r2SCAN meta-GGA predicts that tetragonal GaPr₄La₂Li₂ in #107 (remark: 4f moments left out) has a net magnetic moment μ of 0.00 Bohr magnetons per atom. revTPSS predicts that tetragonal AlInAg₂Te₄ in #82 has a net magnetic moment μ of 0.00 Bohr magnetons per atom. r2SCAN meta-GGA gives alpha-Zn3(PO4)2 in C2/c a net magnetic moment μ of 0.00 Bohr magnetons per atom. r²SCAN+rVV10 gives CdSnN2 in Pna21 a net magnetic moment μ of 0.00 Bohr magnetons per atom. r²SCAN+U gives tetragonal WVYLiO₆ in #86 a net magnetic moment μ of 0.00 Bohr magnetons per atom. r2SCAN meta-GGA gives orthorhombic CoZnS₂ in #26 a net magnetic moment μ of 0.00 Bohr magnetons per atom. r²SCAN+rVV10 gives tetragonal HgLiPS₄ in #82 a net magnetic moment μ of 0.00 Bohr magnetons per atom. r2SCAN meta-GGA predicts that orthorhombic Ba₂GeAs₂P₂ in #24 has a net magnetic moment μ of 0.00 Bohr magnetons per atom. r²SCAN+rVV10 gives rhombohedral In₂Ca₂N in #166 a net magnetic moment μ of 0.00 Bohr magnetons per atom. r2SCAN meta-GGA predicts that KSc3Te4 in R-3m has a net magnetic moment μ of 0.00 Bohr magnetons per atom. r2SCAN meta-GGA gives L12 Sn₃La in #221 a net magnetic moment μ of 0.00 Bohr magnetons per atom. r²SCAN+rVV10 predicts that cubic SrSiO₃ in #221 has a net magnetic moment μ of 0.00 Bohr magnetons per atom. r²SCAN+rVV10 gives triclinic NaPTeO₅ in #2 a net magnetic moment μ of 0.00 Bohr magnetons per atom. r²SCAN+rVV10 predicts that cubic Y₄SbTe₃ in #221 has a net magnetic moment μ of 0.00 Bohr magnetons per atom. r2SCAN meta-GGA predicts that hexagonal Nb₂BeO₄ in #194 has a net magnetic moment μ of 0.00 Bohr magnetons per atom. r²SCAN+rVV10 gives cubic Pb₄PoTe₃ in #221 a net magnetic moment μ of 0.00 Bohr magnetons per atom. r2SCAN meta-GGA predicts that orthorhombic AlLaGeO₅ in #55 has a net magnetic moment μ of 0.00 Bohr magnetons per atom. r2SCAN meta-GGA gives hexagonal Nb₂B₂C in #187 a net magnetic moment μ of 0.00 Bohr magnetons per atom. HSE06 hybrid DFT predicts that tetragonal AlGaTeO₆ in #102 has a net magnetic moment μ of 0.00 Bohr magnetons per atom. DFT (PBEsol) gives orthorhombic IrTcSi₃ in #60 a net magnetic moment μ of 0.00 Bohr magnetons per atom. r2SCAN meta-GGA predicts that hexagonal Sr₂BaSbN in #194 has a net magnetic moment μ of 0.00 Bohr magnetons per atom. r²SCAN+rVV10 predicts that cubic SnCs₄Te₄ in #218 has a net magnetic moment μ of 0.00 Bohr magnetons per atom. HSE06 hybrid DFT predicts that orthorhombic NbTaMgO₄ in #51 has a net magnetic moment μ of 0.00 Bohr magnetons per atom. r²SCAN+rVV10 predicts that triclinic (PH₄)Cl·3HF in #1 has a net magnetic moment μ of 0.00 Bohr magnetons per atom. r²SCAN+rVV10 gives orthorhombic W₂TaHg₃S₆ in #26 a net magnetic moment μ of 0.00 Bohr magnetons per atom. r2SCAN meta-GGA gives LiInPb2 in P4/mmm a net magnetic moment μ of 0.00 Bohr magnetons per atom. r2SCAN meta-GGA gives triclinic Ta₂Zr₃Hf₂HgO₁₆ in #1 a net magnetic moment μ of 0.00 Bohr magnetons per atom. r2SCAN meta-GGA gives DyCo2B2 in I4/mmm (remark: 4f moments left out) a net magnetic moment μ of 0.00 Bohr magnetons per atom. r²SCAN+rVV10 predicts that orthorhombic InCuTeS in #24 has a net magnetic moment μ of 0.00 Bohr magnetons per atom. r²SCAN+rVV10 predicts that tetragonal GaLiTe₂ in #115 has a net magnetic moment μ of 0.00 Bohr magnetons per atom. r²SCAN+rVV10 predicts that GeSiTe3 in P-3 has a net magnetic moment μ of 0.00 Bohr magnetons per atom. r²SCAN+rVV10 gives chalcopyrite CuBSe₂ a net magnetic moment μ of 0.00 Bohr magnetons per atom.